Simulation summary

Q: What does r2SCAN give for monoclinic Rb$_2$ZrCl$_2$I$_4$ (C2/m)?
A: The minimum atomic pair distance r$_{min}$ is 2.445 Å.

Q: What does PBEsol give for PdAu3Sn6 (P21/c)?
A: The minimum atomic pair distance r$_{min}$ is 2.679 Å.

Task: estimate the HSE06 result for monoclinic Ga$_4$BNP$_4$ (Cm).
Answer: minimum atomic pair distance r$_{min}$ 1.549 Å

Q: What does r2SCAN give for PdAg4Sn (C2/m)?
A: The minimum atomic pair distance r$_{min}$ is 2.755 Å.

Q: What does r2SCAN give for monoclinic strontium tin selenide (Sr$_5$SnSe$_6$) (C2/m)?
A: The minimum atomic pair distance r$_{min}$ is 3.094 Å.

Task: estimate the r2SCAN result for monoclinic titanium aluminum antimonide (Ti$_4$AlSb) (C2/m).
Answer: minimum atomic pair distance r$_{min}$ 2.780 Å

Q: What does r2SCAN give for monoclinic SrSO$_3$ (P2$_1$/m)?
A: The minimum atomic pair distance r$_{min}$ is 1.531 Å.

Task: estimate the PBEsol result for monoclinic intermetallic Co$_2$PtNi$_8$ (C2/m).
Answer: minimum atomic pair distance r$_{min}$ 2.413 Å